First-principles data

| Formula | Symmetry | measured | Method | Remark | Result |
|---|---|---|---|---|---|
| HfNbCN | C2, No. 5 | - | PBE | doubtful: it includes the strain energy of another functional's geometry | relative energy vs. R3m ordering -3.175 meV atom⁻¹ |
| silicon carbide | P63/mmc, No. 194 | SiC (hexagonal, P63mc): band gap = 2.86 eV (single crystal) | LDA | - | calculated band-gap energy 0.60 eV |
| Li2La2Si3O10 | I4/mmm, No. 139 | - | r²SCAN | - | electron band mass 1.20 m_e |
| W3NbSi8 | C2/m, No. 12 | - | LAK | - | near-Fermi-level density of states (DOS, window half-width ≈ 0.4 eV) 0.201 states/eV per atom |